Task: estimate the PET-MAD-S 1.6 (machine-learned potential) result for β′-ZnAg (#221) (+0.75% shear, axes [001] and [110]).
Answer: energy relative to the unstrained cell 0.180 meV/atom and shear stress 0.477 GPa

Q: What does DFT (r2SCAN) give for SnGe<sub>2</sub>N<sub>4</sub> (#11) (under biaxial strain of -1.5% in the (100) plane, other dimensions fixed)?
A: The energy relative to the unstrained cell is 8.409 meV/atom and the mean in-plane stress, positive in tension is -6.245 GPa.

Q: What does PET-OMat-S (machine-learned potential) give for beta-CuCl (ε<sub>biax</sub> = -3% in the (0001) plane)?
A: The energy relative to the unstrained cell is 6.446 meV/atom and the mean in-plane stress, positive in tension is -1.698 GPa.

Q: What does DFT (r2SCAN) give for YCl3 (P63/m) (-1.6% uniaxial strain along [0001])?
A: The energy relative to the unstrained cell is 0.241 meV/atom and the uniaxial stress, positive in tension is -0.408 GPa.

Q: What does CHGNet 0.3.0 (machine-learned potential) give for ZrOHCl (#25) (ε<sub>biax</sub> = +0.8% in the (001) plane) (remark: doubtful: it relaxed to a cell whose proportions differ from the given one's by over 8%)?
A: The energy relative to the unstrained cell is 0.342 meV/atom and the mean in-plane stress, positive in tension is 0.693 GPa.

Task: estimate the MACE-MPA-0 (machine-learned potential) result for ReO<sub>3</sub> (#182) (ε<sub>biax</sub> = -3% in the (0001) plane).
Answer: energy relative to the unstrained cell 17.03 meV/atom and mean in-plane stress, positive in tension -7.753 GPa

Task: estimate the MACE-MPA-0 (machine-learned potential) result for FePtPdNi (Pmmm) (+1% biaxial strain in the (001) plane).
Answer: energy relative to the unstrained cell 1.925 meV/atom and mean in-plane stress, positive in tension 2.182 GPa

Q: What does r2SCAN+rVV10 give for orthorhombic ZnSb (#61) (ε = +2% along [100], all other strain components zero)?
A: The energy relative to the unstrained cell is 2.932 meV/atom and the uniaxial stress, positive in tension is 1.903 GPa.

Q: What does EAM (force field) give for NiCo<sub>5</sub> (#10) (ε<sub>biax</sub> = +0.75% in the (001) plane)?
A: The energy relative to the unstrained cell is 1.425 meV/atom and the mean in-plane stress, positive in tension is 2.647 GPa.

Task: estimate the optB88-vdW result for SnTiBa<sub>2</sub>O<sub>6</sub> (#123) (ε<sub>biax</sub> = +2.4% in the (001) plane).
Answer: energy relative to the unstrained cell 13.89 meV/atom and mean in-plane stress, positive in tension 6.719 GPa

Task: estimate the PET-OMat-S (machine-learned potential) result for HfTa3C4 (C2/m) (-2% biaxial strain in the (100) plane).
Answer: energy relative to the unstrained cell 15.68 meV/atom and mean in-plane stress, positive in tension -11.34 GPa

Q: What does DFT-PBE give for SiO<sub>2</sub> (#5) (ε<sub>biax</sub> = -1% in the (001) plane)?
A: The energy relative to the unstrained cell is 1.528 meV/atom and the mean in-plane stress, positive in tension is -1.179 GPa.

Q: What does SevenNet-0 (machine-learned potential) give for La2AlNiO6 (P4/mmm) (+0.5% biaxial strain in the (001) plane)?
A: The energy relative to the unstrained cell is 0.527 meV/atom and the mean in-plane stress, positive in tension is 1.474 GPa.

Q: What does SevenNet-0 (machine-learned potential) give for IrMo (#166) (under biaxial strain of +4.5% in the (0001) plane, other dimensions fixed)?
A: The energy relative to the unstrained cell is 114.9 meV/atom and the mean in-plane stress, positive in tension is 24.15 GPa.

Task: estimate the RPBE result for Na<sub>6</sub>PBi (#187) (ε<sub>biax</sub> = +2.25% in the (0001) plane).
Answer: energy relative to the unstrained cell 4.162 meV/atom and mean in-plane stress, positive in tension 0.989 GPa

Q: What does MACE-MPA-0 (machine-learned potential) give for GaTiSb (#43) (ε<sub>biax</sub> = +2.4% in the (010) plane)?
A: The energy relative to the unstrained cell is 9.117 meV/atom and the mean in-plane stress, positive in tension is 3.144 GPa.

Q: What does GFN1-xTB (tight binding) give for ordered In<sub>0.5</sub>Ga<sub>0.5</sub>N (#156) (ε<sub>biax</sub> = -2% in the (0001) plane)?
A: The energy relative to the unstrained cell is 6.099 meV/atom and the mean in-plane stress, positive in tension is -3.388 GPa.

Q: What does rigid-ion Morse (force field) give for Zr<sub>3</sub>GeO<sub>8</sub> (#47) (uniaxially strained by +3% along [010])?
A: The energy relative to the unstrained cell is 13.17 meV/atom and the uniaxial stress, positive in tension is 11.42 GPa.

Task: estimate the Stillinger-Weber (force field) result for a sheet of ordered W<sub>0.75</sub>Mo<sub>0.25</sub>S<sub>2</sub> (-2% in-plane uniaxial strain perpendicular to the shortest lattice vector).
Answer: energy relative to the unstrained cell 4.192 meV/atom and uniaxial stress, positive in tension -2.385 N/m

Q: What does GFN1-xTB (tight binding) give for 3R-MoSe2 (R3m) (+2% biaxial strain in the (0001) plane, other dimensions held) (remark: doubtful: it relaxed to a cell whose proportions differ from the given one's by over 8%)?
A: The energy relative to the unstrained cell is 7.835 meV/atom and the mean in-plane stress, positive in tension is 2.983 GPa.

Q: What does vdW-DF-cx give for h-BN (uniaxially strained by -1% along [1-100])?
A: The energy relative to the unstrained cell is 2.338 meV/atom and the uniaxial stress, positive in tension is -8.577 GPa.

Task: estimate the PET-OMAD-S (machine-learned potential) result for InGaAl2N4 (P-42m) (+0.5% biaxial strain in the (001) plane).
Answer: energy relative to the unstrained cell 0.401 meV/atom and mean in-plane stress, positive in tension 1.060 GPa

Task: estimate the PET-MAD-S 1.6 (machine-learned potential) result for TaNb2CN2 (P-6m2) (+4.5% biaxial strain in the (0001) plane, other dimensions held).
Answer: energy relative to the unstrained cell 87.02 meV/atom and mean in-plane stress, positive in tension 25.79 GPa

Task: estimate the MACE-MPA-0 (machine-learned potential) result for PbSi<sub>2</sub>Ge<sub>3</sub> (#156) (ε<sub>biax</sub> = +2.25% in the (0001) plane).
Answer: energy relative to the unstrained cell 7.548 meV/atom and mean in-plane stress, positive in tension 2.105 GPa